{"compound": "CH3C(O)2CC(O)O* dissociation into CH3C(O)O* and CC(O)O* on Rh(100)", "method": "harmonic transition-state theory on RPBE//rev-vdW-DF2", "log10 k_fwd (s⁻¹) at 200 °C": 7.8, "log10 k_fwd (s⁻¹) at 300 °C": 8.8, "log10 k_fwd (s⁻¹) at 400 °C": 9.6, "log10 of the reverse rate coefficient in s⁻¹ per surface site at 300 °C, for unit coverages of the reacting species": -6.7}
{"compound": "reaction MoCp2Cl2* → MoCpCl2* + (Cp)* on Mo(110) precovered with 14.3 Al per nm²", "system": "1.75 nm² cell", "method": "harmonic transition-state theory on rev-vdW-DF2", "remark": "this method missed its lab check on clean surfaces' barriers; only an estimate, as no saddle converged; may be too fast, as any rise to the separated fragments isn't counted", "log10 k_fwd (s⁻¹) at 200 °C": 1.6, "log10 k_fwd (s⁻¹) at 300 °C": 3.5, "log10 k_fwd (s⁻¹) at 400 °C": 4.9, "log10 of the reactive sticking probability at 300 °C": -0.2}